DFT results

Compound & Symmetry & System & Method & Surface energy [J/m²] \\
\hline
ThGa$_{2}$ & #141 & (105) facet & PBE & 1.2 \\